First-principles data

ωB97X-D3(BJ) gives gaseous WF5(NHtBu)⁺ (doublet, cation of: (tert-butylamido)pentafluorotungsten) (remark: the ion is at best metastable) a widest angle at tungsten between W–F and W–N bonds of 177 degrees.
ωB97X-D3(BJ) predicts that gaseous WF5(NEt2) (name: (diethylamido)pentafluorotungsten) has a widest angle at tungsten between W–F and W–N bonds of 180 degrees.